Calculated properties

zircon ErVO₄ by DFT (PBE) → net magnetic moment μ 0.50 Bohr magnetons per atom
(100) NaMnP surface (#129), 11.1 Å thick layer by r2SCAN meta-GGA → net magnetic moment μ 0.78 Bohr magnetons per atom
Ru₂Al₃, (001) film, ~7 Å thick, outermost Al replaced by Co by DFT (PBEsol) → net magnetic moment μ 1.07 Bohr magnetons per atom
(0001) hcp Co surface (#194), 9.9 Å thick layer by DFT (PBEsol) → net magnetic moment μ 1.64 Bohr magnetons per atom
(110) Al₂MnCu surface (#123), 4.0 Å thick layer by DFT-LDA → net magnetic moment μ 0.83 Bohr magnetons per atom
Na₂ReI₆, sheet by DFT (PBEsol) → net magnetic moment μ 0.33 Bohr magnetons per atom
B2 NiMn (#221) by DFT (PBEsol) → net magnetic moment μ 2.14 Bohr magnetons per atom
Ti₂Cl₃Br₃ (#146) by PBE+D3(BJ) → net magnetic moment μ 0.25 Bohr magnetons per atom
stranskiite (CuZn₂As₂O₈), (001)-oriented surface, 6.3 Å thick layer by r2SCAN+D3(BJ) → net magnetic moment μ 0.08 Bohr magnetons per atom
CrOCl (#59), sheet, 3 ML by DFT (PBE) → net magnetic moment μ 1.00 Bohr magnetons per atom
H₂CoO₂ (#164) by HSE06 hybrid DFT → net magnetic moment μ 0.60 Bohr magnetons per atom
(101) BaMn₂P₂ surface (#139), 7.3 Å thick layer by DFT (PBE) → net magnetic moment μ 0.88 Bohr magnetons per atom